Relaxed structures from a DFT study of interstitial Co at the basal ⟨a⟩ edge dislocation in Co (P63/mmc)

They can include metastable forms and reference structures, such as a clean host or a free molecule. Learned potentials proposed many of the starting structures, and made any amorphous part.

The defect in the dipole's cell (Co745, net moment 1235.7 μB), relaxed in RPBE with the first 506 atoms held:
745
Lattice="39.1538 0 0 0.0682 24.4975 2.1788 0 0 8.7151" pbc="T T T"
Co 9.427 5.296 0.511
Co 12.111 5.293 0.528
Co 4.012 5.225 0.642
Co 6.728 5.303 0.561
Co 14.832 5.261 0.603
Co 19.924 0.987 0.742
Co 38.115 0.956 0.746
Co 1.569 1.085 0.725
Co 17.309 1.12 0.718
Co 4.181 1.202 0.7
Co 14.694 1.227 0.691
Co 6.795 1.272 0.68
Co 9.428 1.291 0.673
Co 12.07 1.279 0.676
Co 25.227 4.828 0.71
Co 27.77 4.785 0.712
Co 30.311 4.782 0.713
Co 32.853 4.818 0.712
Co 22.678 4.904 0.705
Co 35.397 4.888 0.71
Co 20.113 5.01 0.694
Co 37.952 4.985 0.704
Co 1.378 5.101 0.686
Co 17.511 5.135 0.667
Co 5.88 9.446 0.857
Co 10.704 9.447 0.927
Co 8.297 9.457 0.914
Co 13.114 9.45 0.887
Co 8.098 3.301 1.234
Co 10.758 3.294 1.22
Co 2.815 3.167 1.345
Co 16.056 3.208 1.316
Co 5.452 3.277 1.287
Co 13.414 3.287 1.257
Co 23.881 2.838 1.432
Co 21.295 2.939 1.408
Co 36.756 2.914 1.421
Co 0.197 3.033 1.391
Co 18.688 3.068 1.37
Co 26.546 6.84 1.409
Co 29.05 6.818 1.407
Co 31.555 6.834 1.409
Co 24.046 6.899 1.417
Co 34.058 6.886 1.416
Co 21.556 6.989 1.432
Co 36.555 6.968 1.428
Co 39.034 7.077 1.449
Co 21.711 11.099 1.433
Co 36.426 11.074 1.426
Co 19.091 7.109 1.463
Co 2.326 7.209 1.496
Co 16.668 7.256 1.538
Co 19.27 11.233 1.478
Co 38.873 11.199 1.466
Co 2.159 11.333 1.507
Co 16.831 11.371 1.524
Co 19.377 15.364 1.459
Co 2.073 15.455 1.482
Co 4.541 15.55 1.504
Co 16.923 15.485 1.489
Co 7.018 15.61 1.521
Co 9.498 15.634 1.53
Co 11.977 15.621 1.527
Co 14.454 15.571 1.511
Co 4.726 7.351 1.606
Co 4.603 11.448 1.552
Co 7.053 11.51 1.598
Co 9.497 11.519 1.625
Co 11.937 11.513 1.614
Co 14.385 11.471 1.573
Co 7.105 7.394 1.748
Co 14.284 7.38 1.679
Co 9.499 7.357 1.81
Co 11.901 7.366 1.789
Co 8.084 5.301 2.708
Co 10.768 5.293 2.689
Co 13.466 5.29 2.739
Co 2.685 5.163 2.847
Co 16.184 5.202 2.819
Co 5.364 5.279 2.782
Co 24.104 8.946 2.848
Co 26.58 8.887 2.831
Co 29.059 8.865 2.824
Co 31.539 8.88 2.83
Co 34.017 8.931 2.846
Co 21.736 13.16 2.842
Co 21.228 0.921 2.93
Co 0.264 1.021 2.915
Co 2.875 1.147 2.892
Co 18.617 1.054 2.909
Co 5.487 1.244 2.867
Co 16.001 1.18 2.883
Co 8.109 1.286 2.854
Co 10.75 1.288 2.852
Co 13.384 1.26 2.861
Co 26.499 4.802 2.89
Co 29.041 4.779 2.891
Co 31.582 4.795 2.891
Co 34.124 4.849 2.89
Co 23.953 4.862 2.887
Co 36.673 4.933 2.886
Co 0.084 5.042 2.875
Co 21.398 4.954 2.88
Co 18.818 5.07 2.862
Co 21.639 9.041 2.872
Co 36.488 9.019 2.867
Co 38.945 9.135 2.894
Co 19.189 9.169 2.905
Co 2.234 9.27 2.934
Co 19.297 13.301 2.887
Co 38.848 13.268 2.879
Co 2.138 13.397 2.919
Co 16.854 13.429 2.932
Co 19.474 17.422 2.902
Co 2 17.507 2.923
Co 17 17.535 2.927
Co 4.494 17.596 2.936
Co 14.507 17.618 2.94
Co 6.996 17.656 2.944
Co 9.501 17.681 2.947
Co 12.005 17.668 2.946
Co 1.774 21.559 2.94
Co 17.234 21.588 2.938
Co 4.356 21.657 2.92
Co 6.929 21.723 2.91
Co 12.077 21.736 2.91
Co 14.652 21.68 2.919
Co 9.502 21.751 2.907
Co 16.754 9.315 2.956
Co 4.665 9.403 2.997
Co 14.325 9.43 3.032
Co 4.591 13.5 2.958
Co 14.402 13.522 2.971
Co 7.047 13.562 2.987
Co 9.499 13.581 2.998
Co 11.949 13.57 2.994
Co 19.834 21.465 2.972
Co 9.501 9.449 3.107
Co 7.091 9.462 3.068
Co 11.908 9.45 3.091
Co 6.774 3.299 3.437
Co 9.428 3.297 3.399
Co 12.088 3.293 3.412
Co 1.503 3.099 3.549
Co 17.375 3.14 3.523
Co 4.133 3.23 3.496
Co 14.736 3.26 3.465
Co 22.59 2.884 3.6
Co 19.995 3.001 3.57
Co 38.051 2.971 3.586
Co 27.798 6.824 3.586
Co 30.302 6.821 3.586
Co 22.799 6.94 3.602
Co 25.295 6.865 3.591
Co 32.807 6.855 3.591
Co 35.308 6.923 3.6
Co 20.319 7.046 3.622
Co 37.798 7.02 3.615
Co 1.109 7.141 3.646
Co 22.936 11.042 3.591
Co 37.65 11.134 3.625
Co 20.49 11.164 3.634
Co 0.845 15.397 3.647
Co 3.142 19.59 3.646
Co 15.861 19.616 3.647
Co 5.689 19.667 3.643
Co 8.231 19.712 3.642
Co 10.772 19.718 3.642
Co 13.314 19.685 3.644
Co 0.411 23.512 3.613
Co 18.601 23.545 3.607
Co 3.012 23.633 3.595
Co 5.606 23.722 3.579
Co 13.402 23.739 3.573
Co 15.998 23.662 3.589
Co 8.2 23.768 3.565
Co 10.802 23.773 3.561
Co 17.873 7.18 3.671
Co 3.531 7.281 3.721
Co 0.939 11.266 3.665
Co 18.051 11.304 3.68
Co 3.38 11.396 3.708
Co 15.61 11.429 3.727
Co 18.152 15.428 3.654
Co 3.305 15.506 3.672
Co 15.69 15.533 3.68
Co 5.779 15.585 3.692
Co 8.258 15.627 3.706
Co 10.738 15.632 3.709
Co 13.216 15.601 3.699
Co 18.421 19.517 3.656
Co 15.473 7.331 3.782
Co 5.828 11.487 3.755
Co 8.277 11.519 3.794
Co 10.717 11.517 3.803
Co 13.16 11.499 3.775
Co 5.916 7.396 3.861
Co 13.095 7.382 3.925
Co 8.299 7.373 3.97
Co 10.701 7.354 3.988
Co 6.728 5.302 4.919
Co 9.427 5.296 4.868
Co 12.111 5.294 4.886
Co 14.694 1.227 5.049
Co 6.795 1.272 5.037
Co 9.428 1.291 5.031
Co 12.07 1.279 5.034
Co 1.378 5.101 5.043
Co 17.511 5.135 5.024
Co 4.011 5.226 4.999
Co 14.831 5.261 4.96
Co 25.342 8.911 5.017
Co 27.82 8.871 5.004
Co 30.299 8.868 5.004
Co 32.779 8.901 5.016
Co 22.87 8.989 5.038
Co 35.254 8.971 5.035
Co 20.517 13.23 5.044
Co 19.924 0.987 5.099
Co 38.115 0.956 5.104
Co 1.569 1.085 5.083
Co 17.309 1.12 5.075
Co 4.181 1.202 5.058
Co 25.227 4.828 5.067
Co 27.77 4.785 5.07
Co 30.311 4.782 5.07
Co 32.853 4.818 5.07
Co 22.678 4.904 5.063
Co 35.397 4.888 5.068
Co 20.113 5.01 5.052
Co 37.952 4.985 5.061
Co 20.412 9.102 5.065
Co 37.719 9.074 5.058
Co 1.014 9.201 5.09
Co 17.97 9.241 5.106
Co 3.45 9.34 5.14
Co 0.915 13.334 5.078
Co 18.077 13.368 5.088
Co 3.363 13.453 5.117
Co 15.628 13.481 5.131
Co 0.76 17.452 5.092
Co 18.241 17.482 5.096
Co 3.245 17.555 5.109
Co 5.744 17.63 5.119
Co 13.257 17.647 5.123
Co 15.755 17.58 5.113
Co 8.248 17.673 5.125
Co 10.753 17.679 5.126
Co 0.477 21.499 5.134
Co 18.531 21.53 5.132
Co 3.067 21.612 5.108
Co 15.941 21.639 5.106
Co 5.642 21.695 5.093
Co 8.215 21.742 5.087
Co 10.789 21.749 5.087
Co 13.364 21.713 5.092
Co 5.88 9.446 5.214
Co 15.539 9.382 5.171
Co 13.114 9.45 5.245
Co 5.819 13.536 5.153
Co 8.274 13.576 5.174
Co 10.724 13.579 5.176
Co 13.175 13.552 5.164
Co 10.704 9.447 5.285
Co 8.297 9.457 5.272
Co 5.452 3.278 5.645
Co 8.099 3.301 5.591
Co 10.759 3.294 5.577
Co 13.414 3.287 5.615
Co 0.197 3.033 5.748
Co 18.688 3.068 5.727
Co 2.815 3.167 5.703
Co 16.056 3.208 5.674
Co 6.902 23.75 5.75
Co 9.5 23.775 5.739
Co 12.103 23.761 5.744
Co 23.881 2.838 5.789
Co 21.295 2.939 5.766
Co 36.756 2.914 5.778
Co 26.546 6.84 5.767
Co 29.05 6.818 5.765
Co 31.555 6.834 5.767
Co 24.046 6.899 5.774
Co 34.058 6.886 5.774
Co 21.556 6.989 5.789
Co 36.555 6.968 5.786
Co 19.091 7.109 5.82
Co 39.034 7.077 5.806
Co 21.711 11.099 5.791
Co 36.426 11.074 5.784
Co 19.27 11.233 5.835
Co 38.873 11.199 5.823
Co 19.377 15.364 5.816
Co 2.073 15.455 5.839
Co 16.923 15.485 5.847
Co 1.865 19.542 5.828
Co 19.71 19.459 5.843
Co 4.416 19.633 5.823
Co 17.138 19.57 5.829
Co 6.96 19.694 5.821
Co 9.501 19.72 5.82
Co 12.043 19.706 5.822
Co 14.587 19.655 5.824
Co 19.906 23.478 5.797
Co 1.712 23.575 5.783
Co 17.298 23.608 5.777
Co 4.309 23.683 5.766
Co 14.7 23.706 5.76
Co 2.326 7.209 5.854
Co 16.668 7.256 5.895
Co 2.159 11.333 5.865
Co 4.603 11.448 5.91
Co 16.831 11.371 5.882
Co 14.385 11.471 5.93
Co 4.541 15.55 5.861
Co 7.018 15.61 5.879
Co 9.498 15.634 5.888
Co 11.977 15.621 5.884
Co 14.454 15.571 5.869
Co 4.726 7.352 5.964
Co 14.284 7.38 6.036
Co 7.053 11.51 5.956
Co 9.497 11.519 5.982
Co 11.937 11.513 5.972
Co 7.105 7.393 6.106
Co 11.901 7.366 6.147
Co 9.498 7.357 6.167
Co 10.768 5.293 7.047
Co 5.364 5.28 7.14
Co 8.084 5.301 7.065
Co 13.467 5.29 7.097
Co 2.875 1.147 7.249
Co 5.487 1.244 7.225
Co 16.001 1.18 7.24
Co 8.109 1.286 7.211
Co 10.75 1.288 7.21
Co 13.385 1.26 7.218
Co 26.499 4.802 7.247
Co 29.041 4.779 7.249
Co 31.582 4.795 7.249
Co 34.124 4.849 7.248
Co 23.953 4.862 7.244
Co 36.673 4.933 7.244
Co 0.084 5.042 7.233
Co 21.398 4.954 7.237
Co 18.818 5.07 7.22
Co 2.685 5.163 7.205
Co 16.184 5.202 7.176
Co 24.104 8.946 7.205
Co 26.58 8.887 7.188
Co 29.059 8.865 7.181
Co 31.539 8.88 7.188
Co 34.017 8.931 7.204
Co 21.639 9.041 7.229
Co 36.488 9.019 7.225
Co 21.736 13.16 7.199
Co 19.297 13.3 7.245
Co 38.848 13.268 7.237
Co 21.228 0.921 7.288
Co 0.264 1.021 7.273
Co 18.617 1.054 7.266
Co 38.945 9.135 7.252
Co 19.189 9.169 7.262
Co 2.234 9.27 7.291
Co 16.754 9.314 7.314
Co 2.138 13.397 7.276
Co 16.854 13.429 7.289
Co 4.591 13.5 7.315
Co 14.402 13.522 7.328
Co 7.047 13.562 7.345
Co 19.474 17.422 7.259
Co 2 17.507 7.28
Co 17.001 17.535 7.285
Co 4.494 17.596 7.293
Co 14.507 17.618 7.297
Co 6.996 17.656 7.302
Co 9.501 17.681 7.305
Co 12.005 17.668 7.304
Co 19.834 21.465 7.33
Co 1.774 21.558 7.298
Co 17.234 21.588 7.296
Co 4.356 21.658 7.278
Co 6.929 21.723 7.268
Co 12.077 21.736 7.267
Co 14.652 21.68 7.276
Co 9.502 21.751 7.265
Co 4.665 9.403 7.354
Co 14.325 9.43 7.389
Co 7.091 9.461 7.426
Co 11.908 9.45 7.449
Co 9.499 13.581 7.356
Co 11.949 13.57 7.351
Co 9.501 9.449 7.464
Co 6.773 3.299 7.794
Co 9.428 3.296 7.756
Co 12.088 3.293 7.769
Co 14.736 3.26 7.823
Co 19.995 3.001 7.927
Co 38.051 2.971 7.944
Co 1.503 3.099 7.906
Co 17.375 3.14 7.881
Co 4.133 3.23 7.853
Co 27.798 6.824 7.944
Co 30.302 6.821 7.944
Co 25.295 6.865 7.948
Co 32.807 6.855 7.948
Co 22.936 11.042 7.948
Co 5.605 23.722 7.937
Co 13.402 23.739 7.93
Co 15.998 23.662 7.947
Co 8.2 23.768 7.922
Co 10.802 23.773 7.919
Co 22.59 2.884 7.958
Co 22.799 6.94 7.959
Co 35.308 6.923 7.958
Co 20.319 7.046 7.98
Co 37.798 7.02 7.973
Co 1.109 7.141 8.003
Co 17.873 7.18 8.028
Co 37.65 11.134 7.982
Co 20.49 11.164 7.992
Co 0.939 11.266 8.022
Co 18.051 11.304 8.037
Co 0.845 15.397 8.005
Co 18.152 15.428 8.011
Co 3.305 15.506 8.03
Co 15.69 15.532 8.037
Co 5.779 15.585 8.049
Co 18.421 19.517 8.013
Co 3.142 19.59 8.003
Co 15.861 19.616 8.005
Co 5.689 19.667 8
Co 8.231 19.712 7.999
Co 10.772 19.718 8
Co 13.314 19.685 8.001
Co 0.411 23.512 7.971
Co 18.601 23.545 7.965
Co 3.012 23.633 7.953
Co 3.531 7.281 8.078
Co 15.473 7.33 8.139
Co 3.38 11.396 8.066
Co 15.61 11.429 8.085
Co 5.828 11.487 8.112
Co 13.16 11.5 8.132
Co 8.258 15.627 8.063
Co 10.738 15.632 8.067
Co 13.216 15.601 8.056
Co 5.916 7.397 8.218
Co 8.276 11.519 8.152
Co 10.717 11.517 8.16
Co 8.298 7.372 8.327
Co 10.701 7.354 8.346
Co 13.095 7.382 8.282
Co 25.342 8.911 9.374
Co 27.82 8.871 9.362
Co 30.299 8.868 9.361
Co 32.779 8.901 9.373
Co 22.87 8.989 9.395
Co 35.254 8.971 9.392
Co 20.412 9.102 9.423
Co 37.719 9.074 9.416
Co 1.014 9.201 9.448
Co 20.517 13.23 9.401
Co 0.915 13.334 9.435
Co 18.077 13.368 9.446
Co 0.76 17.452 9.449
Co 5.642 21.695 9.45
Co 8.215 21.742 9.444
Co 10.789 21.749 9.444
Co 13.364 21.713 9.449
Co 17.97 9.241 9.464
Co 3.45 9.34 9.498
Co 15.539 9.382 9.529
Co 3.363 13.453 9.475
Co 5.819 13.536 9.511
Co 15.628 13.481 9.489
Co 8.274 13.576 9.531
Co 10.724 13.579 9.534
Co 13.175 13.551 9.521
Co 18.241 17.482 9.453
Co 3.245 17.555 9.466
Co 5.744 17.63 9.477
Co 13.257 17.647 9.48
Co 15.755 17.58 9.471
Co 8.248 17.673 9.482
Co 10.753 17.679 9.484
Co 0.477 21.499 9.492
Co 18.531 21.53 9.49
Co 3.066 21.612 9.465
Co 15.941 21.639 9.463
Co 1.712 23.575 10.14
Co 17.298 23.608 10.134
Co 4.309 23.683 10.124
Co 6.902 23.75 10.108
Co 14.7 23.706 10.117
Co 9.5 23.776 10.097
Co 12.103 23.761 10.102
Co 1.865 19.542 10.185
Co 19.71 19.459 10.2
Co 4.416 19.632 10.18
Co 17.138 19.57 10.187
Co 6.96 19.694 10.178
Co 9.501 19.72 10.178
Co 12.043 19.706 10.179
Co 14.587 19.655 10.181
Co 19.906 23.478 10.154
Co 32.927 0.753 0.748
Co 35.523 0.851 0.746
Co 27.729 0.697 0.757
Co 30.326 0.693 0.755
Co 25.126 0.766 0.752
Co 22.526 0.87 0.75
Co 29.032 2.733 1.434
Co 26.463 2.764 1.43
Co 31.599 2.757 1.43
Co 34.172 2.824 1.424
Co 26.609 10.924 1.391
Co 29.066 10.899 1.386
Co 31.523 10.918 1.392
Co 24.155 10.991 1.405
Co 33.979 10.978 1.409
Co 29.072 14.941 1.369
Co 26.653 14.969 1.368
Co 31.492 14.961 1.37
Co 24.237 15.092 1.405
Co 33.909 15.081 1.409
Co 21.814 15.229 1.434
Co 36.335 15.209 1.437
Co 38.774 15.334 1.459
Co 27.726 19.07 1.881
Co 30.432 19.062 1.884
Co 26.683 17.016 2.719
Co 31.466 17.005 2.723
Co 29.074 17.053 2.7
Co 29.07 12.922 2.8
Co 24.179 13.041 2.824
Co 26.628 12.957 2.808
Co 31.513 12.95 2.811
Co 33.962 13.027 2.83
Co 24.322 17.141 2.821
Co 33.828 17.131 2.827
Co 26.422 0.748 2.933
Co 29.028 0.709 2.938
Co 31.634 0.74 2.93
Co 23.822 0.826 2.928
Co 34.231 0.813 2.924
Co 36.824 0.911 2.924
Co 36.404 13.14 2.854
Co 21.92 17.287 2.872
Co 36.235 17.269 2.875
Co 38.681 17.391 2.904
Co 38.357 21.448 2.945
Co 25.06 21.217 2.997
Co 33.124 21.204 2.99
Co 22.42 21.349 2.965
Co 35.765 21.329 2.952
Co 30.441 21.147 3.102
Co 27.74 21.153 3.103
Co 27.868 14.996 3.54
Co 30.276 14.991 3.541
Co 27.747 2.746 3.616
Co 30.317 2.742 3.616
Co 25.173 2.801 3.611
Co 32.889 2.79 3.611
Co 35.464 2.872 3.602
Co 27.836 10.906 3.57
Co 30.295 10.903 3.57
Co 32.754 10.943 3.58
Co 25.381 10.953 3.577
Co 35.206 11.024 3.598
Co 25.446 15.029 3.57
Co 32.7 15.019 3.574
Co 35.123 15.14 3.603
Co 23.024 15.155 3.6
Co 20.596 15.295 3.626
Co 37.554 15.268 3.628
Co 0.61 19.488 3.65
Co 26.443 23.215 3.619
Co 29.093 23.166 3.629
Co 31.742 23.205 3.616
Co 23.822 23.303 3.616
Co 34.36 23.286 3.611
Co 21.208 23.424 3.616
Co 36.969 23.399 3.615
Co 23.53 19.281 3.68
Co 34.656 19.265 3.67
Co 20.962 19.397 3.664
Co 37.224 19.376 3.655
Co 26.2 19.165 3.774
Co 31.98 19.155 3.762
Co 29.085 19.153 3.97
Co 27.888 17.099 4.855
Co 30.263 17.093 4.857
Co 25.405 13.003 4.998
Co 27.852 12.966 4.98
Co 30.288 12.962 4.982
Co 32.736 12.992 5.002
Co 22.96 13.098 5.013
Co 35.182 13.082 5.021
Co 37.624 13.203 5.046
Co 25.523 17.092 4.954
Co 32.628 17.085 4.96
Co 23.131 17.227 5.026
Co 35.024 17.212 5.03
Co 27.726 0.705 5.12
Co 30.329 0.7 5.118
Co 25.126 0.779 5.116
Co 32.927 0.766 5.112
Co 22.526 0.878 5.11
Co 35.524 0.861 5.105
Co 37.453 17.329 5.068
Co 20.704 17.352 5.066
Co 23.708 21.301 5.149
Co 34.478 21.287 5.137
Co 21.113 21.419 5.137
Co 37.069 21.395 5.123
Co 26.332 21.219 5.199
Co 31.85 21.209 5.195
Co 29.09 21.177 5.296
Co 26.611 10.929 5.747
Co 29.065 10.903 5.741
Co 31.521 10.923 5.748
Co 26.664 15.032 5.729
Co 31.482 15.023 5.732
Co 29.073 15.054 5.718
Co 29.032 2.729 5.796
Co 26.462 2.763 5.794
Co 31.601 2.755 5.793
Co 34.175 2.824 5.788
Co 24.156 10.994 5.763
Co 33.978 10.98 5.767
Co 24.239 15.098 5.76
Co 33.908 15.085 5.763
Co 21.815 15.227 5.792
Co 36.334 15.205 5.794
Co 38.774 15.332 5.817
Co 33.388 19.215 5.835
Co 22.233 19.343 5.841
Co 35.958 19.322 5.83
Co 38.494 19.428 5.829
Co 27.752 23.209 5.785
Co 30.435 23.205 5.783
Co 25.115 23.278 5.799
Co 33.071 23.267 5.793
Co 22.509 23.371 5.8
Co 35.675 23.352 5.795
Co 38.271 23.462 5.793
Co 24.802 19.229 5.851
Co 27.494 19.221 5.916
Co 30.692 19.214 5.91
Co 29.081 17.226 7.042
Co 29.07 12.949 7.145
Co 26.717 17.118 7.098
Co 31.443 17.107 7.104
Co 24.178 13.048 7.182
Co 26.625 12.976 7.161
Co 31.516 12.969 7.164
Co 33.964 13.035 7.187
Co 36.405 13.141 7.211
Co 33.84 17.137 7.17
Co 24.319 17.152 7.166
Co 21.915 17.286 7.226
Co 36.245 17.268 7.229
Co 26.437 0.723 7.304
Co 29.028 0.678 7.304
Co 31.617 0.713 7.301
Co 23.836 0.812 7.298
Co 34.215 0.796 7.294
Co 36.817 0.906 7.285
Co 38.686 17.389 7.26
Co 24.994 21.291 7.333
Co 33.193 21.283 7.32
Co 22.399 21.369 7.32
Co 35.789 21.35 7.306
Co 38.364 21.452 7.302
Co 27.678 21.266 7.357
Co 30.493 21.258 7.352
Co 27.839 10.909 7.919
Co 30.293 10.905 7.919
Co 32.749 10.945 7.933
Co 25.385 10.956 7.93
Co 27.876 15.012 7.878
Co 30.271 15.009 7.879
Co 32.694 15.044 7.916
Co 25.455 15.053 7.912
Co 27.75 2.738 7.97
Co 30.314 2.734 7.97
Co 25.177 2.794 7.966
Co 32.882 2.782 7.965
Co 35.461 2.866 7.959
Co 35.203 11.026 7.955
Co 35.122 15.145 7.961
Co 23.027 15.161 7.956
Co 20.597 15.295 7.984
Co 37.554 15.268 7.986
Co 32.443 19.155 8.039
Co 23.402 19.28 8.037
Co 34.796 19.262 8.027
Co 20.933 19.397 8.026
Co 37.26 19.377 8.015
Co 0.617 19.488 8.008
Co 26.416 23.213 7.994
Co 29.092 23.157 7.981
Co 31.769 23.199 7.99
Co 23.8 23.318 7.989
Co 34.385 23.302 7.985
Co 21.2 23.43 7.98
Co 36.976 23.404 7.978
Co 25.764 19.161 8.055
Co 28.005 19.125 8.282
Co 30.219 19.115 8.285
Co 27.847 12.943 9.324
Co 30.293 12.94 9.325
Co 25.396 12.992 9.345
Co 32.745 12.981 9.35
Co 30.255 16.949 9.289
Co 27.884 16.953 9.286
Co 25.516 17.058 9.309
Co 32.629 17.054 9.314
Co 22.956 13.099 9.37
Co 35.185 13.083 9.378
Co 37.624 13.204 9.404
Co 23.13 17.218 9.383
Co 35.022 17.202 9.388
Co 37.453 17.331 9.426
Co 20.704 17.352 9.426
Co 34.438 21.247 9.505
Co 23.745 21.263 9.516
Co 21.122 21.411 9.501
Co 37.06 21.386 9.485
Co 29.095 21.043 9.576
Co 26.44 21.071 9.557
Co 31.743 21.055 9.551
Co 22.248 19.337 10.223
Co 35.941 19.316 10.213
Co 38.491 19.428 10.194
Co 27.774 23.119 10.163
Co 30.412 23.113 10.161
Co 25.149 23.211 10.158
Co 33.035 23.195 10.153
Co 35.662 23.33 10.154
Co 22.52 23.351 10.158
Co 38.268 23.458 10.152
Co 24.856 19.191 10.293
Co 33.334 19.178 10.283
